Simulation summary

1. intermetallic MgAuIn (space group F-43m): r²SCAN formation energy -0.46 eV/atom
2. yttrium nickel iridium silicide (Y2NiIr4Si3) (space group P-4m2): r²SCAN electrons per atom (filled shells, Y 4d) 2.0, band centre from the Fermi level (filled shells, Y 4d) -3.07 eV, electrons per atom (filled shells, Ni 3d) 8.8, band centre from the Fermi level (filled shells, Ni 3d) -2.07 eV, electrons per atom (filled shells, Ir 5d) 8.1, band centre from the Fermi level (filled shells, Ir 5d) -3.50 eV